Calculated properties

compound  space group  method  remark  E_f [eV per atom]
tetragonal In4AlP5  I-4m2  LDA  doubtful: it includes the strain energy of another functional's geometry  -0.27
LaIrP  I41md  PET-MAD-S 1.6 (machine-learned potential)  -  -1.32
orthorhombic Ga3AlAsP3  Pmm2  PBEsol  -  -0.42
V2SnWS8  Pmm2  LDA  doubtful: it includes the strain energy of another functional's geometry  -0.72
SnGe5  P-4m2  HSE06  -  0.04
cubic NaSrIrH6  F-43m  r2SCAN  -  -0.65
tetragonal ZrCuAg2  I-4m2  r2SCAN+SOC  -  0.01
CSi13  R3m  LDA  doubtful: it includes the strain energy of another functional's geometry  0.16